First-principles data

crystal, symmetry, system, method, remark, result
ordered In0.5Al0.5P0.5Sb0.5, "P3m1, trigonal", -, PBE, -, density of states within about 0.4 eV of the Fermi energy 0.111 states/eV per atom
ordered PdGe0.5Si0.5, "Pmc2_1, orthorhombic", -, PBE, -, density of states within about 0.4 eV of the Fermi energy 0.260 states/eV per atom
AuCu2AsS4, P-42m, "Mg substituting for Au, 1 in 4", PBE, "doubtful: the average over energy may be far from the value at the Fermi level itself, and can even change the other way", density of states within about 0.4 eV of the Fermi energy 0.452 states/eV per atom
IrPd2Ni5Si8, Pm, "Li substituting for Ni (site 2 of 5), 20% Li", r2SCAN, -, density of states within about 0.4 eV of the Fermi energy 0.300 states/eV per atom
AgIr3, "Pm-3m, cubic", -, PBEsol, -, density of states within about 0.4 eV of the Fermi energy 1.429 states/eV per atom; direction-averaged Drude plasma frequency 6.444 eV; directionally averaged resistivity–mean free path product 4.962 10⁻¹⁶ Ω m²; alloy formation energy referenced to the Fm-3m phases of iridium and silver 475.1 meV atom⁻¹
ZrN, "P6_3/mmc, hexagonal", "Nb incorporated on the Zr sublattice, substituted fraction x = 1/18", PBEsol, -, density of states within about 0.4 eV of the Fermi energy 0.272 states/eV per atom
Ti2NbN3, "Pmmm, orthorhombic", "C incorporated on the N sublattice (site 3 of 4), x_C = 16.7%", PBEsol, -, density of states within about 0.4 eV of the Fermi energy 0.406 states/eV per atom
SnSiGe2S4Se4, Pm, "neutral S vacancy (next to 1 Ge and 2 Si), 24-atom cell", r²SCAN+D3(BJ), doubtful, density of states within about 0.4 eV of the Fermi energy 0.089 states/eV per atom